Simulation summary

Task: estimate the PBE result for orthorhombic ordered AuGa0.5Al1.5 (Pmmm, #47) (keeping the Cu2GaAl3 lattice).
Answer: mean density of states in a window of roughly ±0.2 eV centred on EF 0.287 states/eV per atom